## V₃CoNi₂ [P4/mmm], (110) facet, 3.5 Å thin film
hybrid DFT (HSE06) results
average DOS within approximately ±0.2 eV of the Fermi level: 0.891 states/eV per atom

## AgAl₃ [P4/nmm], (110) facet, 10.2 Å thin film
optB86b-vdW results
average DOS within approximately ±0.2 eV of the Fermi level: 0.475 states/eV per atom